Calculations on rhombohedral Ba₃Lu₄O₉ (space group R3) with r²SCAN yield an elastic constant C11 of 213 GPa, an elastic constant C12 of 91.1 GPa, an elastic constant C13 of 60.3 GPa, an elastic constant C33 of 234 GPa, an elastic constant C44 of 44.5 GPa and an elastic constant C14 of -2.8 GPa.
Calculations on hole transport in orthorhombic CsH₅N₂ (space group Pnma) with HSE06+SOC (remark: The holes are so heavy that they may hop rather than move in bands, which the calculation assumes) yield a 300 K Seebeck coefficient when doped to 1e+18 carriers per cubic centimeter of 781 μV/K, a 300 K Seebeck coefficient when doped to 1e+19 carriers per cubic centimeter of 582 μV/K, a 300 K Seebeck coefficient when doped to 1e+20 carriers per cubic centimeter of 383 μV/K and a 300 K Seebeck coefficient when doped to 1e+21 carriers per cubic centimeter of 178 μV/K.
With r2SCAN+SOC, we obtain for hole transport in orthorhombic InS₅ScSr₂ (space group Cmc2₁) a maximum PF/τ at 300 K of 4.7 ×10¹⁰ W/(m K² s), a maximum PF/τ at 600 K of 12 ×10¹⁰ W/(m K² s) and a maximum PF/τ at 900 K of 20 ×10¹⁰ W/(m K² s).
With r²SCAN, we obtain for monoclinic Ca₂O₈Sn₂Ti (space group C2/m) (at 600 K) a lattice thermal conductivity κL of an individual 100 nm crystallite along the a axis of 2.1 W m⁻¹ K⁻¹, a b-axis lattice thermal conductivity of a single 100 nm grain of 3.4 W m⁻¹ K⁻¹ and a κL ∥ c (within one 100 nm grain) of 3.0 W m⁻¹ K⁻¹.